Calculations on the point defect H(i)^{0} in cubic IrPt3 [Pm-3m, cubic] (cell size N_atoms = 32) with r2SCAN+SOC yield a N(E) within ~0.4 eV of EF of 1.260 states/eV per atom.

With BEEF-vdW, we obtain for trigonal BaSrPd2P2 [P-3m1, trigonal] a N(E) within ~0.4 eV of EF of 0.558 states/eV per atom.

With HSE06 hybrid DFT, we obtain for a neutral Sb-on-Se antisite in Cu3SbSe4 [P-43m] (32-atom cell) a N(E) within ~0.4 eV of EF of 0.246 states/eV per atom.

Calculations on tetragonal Y15TaIr12Au4 [I4mm, tetragonal] with r2SCAN meta-GGA yield a N(E) within ~0.4 eV of EF of 0.523 states/eV per atom.

Calculations on the point defect Ag(Pd) in triclinic Pd2Cu13 [P-1, triclinic] (on 1 of 4 sublattice sites) with DFT (PBEsol) yield a N(E) within ~0.4 eV of EF of 0.315 states/eV per atom.

Calculations on Pt substituting for Au (site 4 of 4) in Au4In3Sn3 [P3m1] (25% Pt) with rev-vdW-DF2 yield a N(E) within ~0.4 eV of EF of 0.361 states/eV per atom.

With r2SCAN meta-GGA, we obtain for the point defect Nb(Ta) in orthorhombic TaCoSi [Pnma, orthorhombic] (on 1 of 8 sublattice sites) a N(E) within ~0.4 eV of EF of 0.401 states/eV per atom.

With DFT (PBEsol), we obtain for the point defect V(Pd)^{0} in cubic MgScPdNi [F-43m, cubic] (cell size N_atoms = 32) a N(E) within ~0.4 eV of EF of 0.620 states/eV per atom.